| Formula | Space group | Functional | Result |
|---|---|---|---|
| monoclinic NaMnO2 | P21/c | DFT-PBE | calculated minimum direct band gap 0.78 eV |
| trigonal Ca2CuZn2P3 | P3m1 | r2SCAN+rVV10 | magnetic moment 0.00 μB/atom |